First-principles data

DFT (PBEsol) gives the barium calcium zirconium oxide BaCaZr2O6 [No. 123] a calculated band gap E_g of 3.1 eV.

DFT (PBE) gives the hafnium zirconium nitride Hf5ZrN6 [No. 187] an average volume per atom of 12 A^3/atom.

HSE03 predicts that the bismuth tantalum carbide BiTaC2 [No. 186] (on the lattice of BiVC2) has a calculated band gap E_g of 1.0 eV.

r2SCAN meta-GGA gives the scandium yttrium indium oxide Sc2YInO6 [No. 146] (+1.5% biaxial strain in the (0001) plane, other dimensions held) an energy difference ΔE with respect to the unstrained lattice of 7.214 meV/atom and a mean in-plane stress σ_∥ (positive = tensile) of 6.365 GPa.